[r2SCAN+rVV10] glassy InGaZnO4, reaction Ga-O + H2O → Ga-OH + H-O of one molecule with one Ga-O bond, one 1.91 Å Ga–O bond chosen for a low transition state, attacked Ga bonded to 5 O, leaving O bonded to 2 Ga and 1 In at 104° and 105° to the bond, in the product (remark: a learned potential made the glass; other bonds change too): Bader charge of the attacked Ga = 1.95 e, Bader charge of the leaving O = -1.32 e, Bader charge of the molecule's O = -1.29 e, Bader charge of the transferred H = 0.66 e